Formula & Symmetry & Case & Functional & Remark & Result \\
\hline
BeMgS$_{2}$ & I-42d, No. 122 & vacant S site (VS) & r²SCAN with HSE06 band edges & - & double donor level (2+/+) above E$_{v}$ 2.11 eV; double donor level (2+/+) below E$_{c}$ 2.07 eV; donor level (+/0) above E$_{v}$ 2.50 eV; donor ionization energy (+/0) 1.69 eV \\
magnesium cyanamide & R-3m, No. 166 & O-for-N substitution (ON) & r²SCAN with HSE06 band edges & - & donor level (+/0) above E$_{v}$ 3.04 eV; donor ionization energy (+/0) 2.05 eV; acceptor ionization energy (0/-) 3.18 eV; acceptor level (0/-) below E$_{c}$ 1.90 eV; double acceptor level (-/2-) above E$_{v}$ 4.51 eV; double acceptor level (-/2-) below E$_{c}$ 0.57 eV \\
orthorhombic barium germanate & - & Ba vacancy migration, ion charge: 2, path: the easiest that leads in all three directions & r²SCAN on a learned potential's paths & - & migration barrier E$_{m}$ for 3D percolation 1.45 eV \\
bixbyite In2O3 & Ia-3 & Si on In's site next to interstitial F & r²SCAN & the host may rearrange around Si_In–F_i(+1); Si_In–F_i can rearrange into a lower defect; F_i can rearrange into a lower defect & pair binding energy (isolated defects minus complex) for Si$_{In}^{+}$ + F$_{i}^{0}$ ⇌ (Si$_{In}$-F$_{i}$)$^{+}$ 0.92 eV \\